Computed values

Q: What does DFT-LDA give for aluminum arsenide (AlAs) (+0.5% uniaxial strain along [001])?
A: The hole mass (harmonic mean over directions) is 0.222 m_e.

Q: What does DFT (PBEsol) give for CuAu-ordered Ga₀.₅Al₀.₅N [P4̄m2] (+1.6% biaxial strain in the (001) plane)?
A: The hole mass (harmonic mean over directions) is 0.524 m_e, the shear modulus (Hill average) is 110.2 GPa, the Young's modulus (Hill average) is 275.4 GPa, the elastic constant C11 is 364.5 GPa and the elastic constant C12 is 48.62 GPa.

Q: What does DFT (PBEsol) give for zinc-blende aluminum phosphide?
A: The hole mass (harmonic mean over directions) is 0.344 m_e.

Q: What does GLLB-SC give for ordered Sn₀.₅Si₀.₅O₂ [I4̄] (remark: doubtful)?
A: The hole mass (harmonic mean over directions) is 5.134 m_e.